Calculated properties

| Compound | Space group | Case | Functional | Strain normal to the (0001) plane [%] |
|---|---|---|---|---|
| 211 MAX phase Ti₂AlC | - | ε_biax = +1.5% in the (0001) plane | DFT-PBEsol | -0.668 |
| MgZnO2 | P3m1 | -2% biaxial strain in the (0001) plane | DFT-PBEsol | 2.186 |
| InAlN₂ | P3m1, No. 156 | ε_biax = +0.8% in the (0001) plane | DFT-PBEsol | -0.466 |
| InAlP₂ | P3m1, No. 156 | ε_biax = +0.8% in the (0001) plane | DFT-PBEsol | -0.419 |
| delafossite silver indium oxide | - | ε_biax = +1.5% in the (0001) plane | DFT-PBEsol | -0.837 |
| KYS₂ | R-3m, No. 166 | ε_biax = +1.5% in the (0001) plane | DFT-PBEsol | -1.008 |
| hcp silver | P6₃/mmc, No. 194 | ε_biax = +1% in the (0001) plane | DFT-PBEsol | -0.831 |
| nickeline (nickel arsenide) | - | ε_biax = +2% in the (0001) plane | DFT-PBEsol | -1.724 |
| low quartz (silica) | - | ε_biax = +3% in the (0001) plane | DFT-PBEsol | -0.302 |
| 2H-zinc sulfide | - | ε_biax = +1% in the (0001) plane | DFT-PBEsol | -0.615 |
| BeZnSe₂ | R3m, No. 160 | ε_biax = +1.5% in the (0001) plane | DFT-PBEsol | -0.808 |
| NaInSe₂ | R-3m, No. 166 | ε_biax = -2.4% in the (0001) plane | DFT-PBEsol | 1.743 |
| AlB₂N₂P | P3m1, No. 156 | ε_biax = -0.75% in the (0001) plane | DFT-r2SCAN | 0.227 |
| Rb2PtC2 | P-3m1 | +1.5% biaxial strain in the (0001) plane | DFT-PBEsol | -0.088 |
| zinc oxide | - | ε_biax = +3.6% in the (0001) plane | DFT-PBEsol | -4.055 |
| hexagonal Na3P | P63/mmc | -1% biaxial strain in the (0001) plane | DFT-PBEsol | 0.223 |
| 2H-SiGe | - | ε_biax = -0.8% in the (0001) plane | DFT-r2SCAN | 0.208 |
| TiSiC₂ | R3m, No. 160 | ε_biax = -0.75% in the (0001) plane | DFT-PBEsol | 0.409 |
| layered LiRhO₂ | - | ε_biax = -3% in the (0001) plane | DFT-PBEsol | 2.950 |
| GaBP2 | P3m1 | +2.4% biaxial strain in the (0001) plane | DFT-PBEsol | -0.597 |
| boron subphosphide | R-3m, No. 166 | ε_biax = +2.4% in the (0001) plane | DFT-PBEsol | -0.874 |
| SrGaSnH | P3m1, No. 156 | ε_biax = +1.6% in the (0001) plane | DFT-PBEsol | -1.129 |
| GaAlN₂ | P3m1, No. 156 | ε_biax = -1.2% in the (0001) plane | DFT-PBEsol | 0.612 |
| hcp osmium | - | ε_biax = -1.6% in the (0001) plane | DFT-PBEsol | 0.731 |